Compound & Space group & Functional & Remark & F-site bond distance averaged over the first neighbor shell [Å] \\
\hline
cubic rubidium hexafluorohafnate & #225 & HSE06 & doubtful: two programs disagree under PBEsol & 1.986 \\
Rb3LaF6 & C2/m & r²SCAN & - & 2.329 \\